Simulation summary

formula  symmetry  system  functional  remark  result
carborundum (SiC)  P6_3mc  C vacancy at the C core of the basal 30° Shockley partial, 4H polytype, Burgers vector 1/3⟨1-100⟩, line along ⟨11-20⟩, glide plane (0001), core structure: glide set, with its core atoms paired along the line, one defect per 12.3 Å of line  HSE06 on r2SCAN geometries  not checked against measurements  ε(-1/-2) − E_VBM in the bulk 2.74 eV
GaAs  F-43m  interstitial H at the As core of the 90° Shockley partial, Burgers vector 1/6⟨112⟩, line along ⟨110⟩, glide plane (111), core structure: glide set, with the double-period reconstruction, one defect per 16.0 Å of line  HSE06 on r2SCAN geometries  not checked against measurements; includes the potential of a charged line, which depends on the cell  ε(-1/-3) − E_VBM,bulk at the core 0.97 eV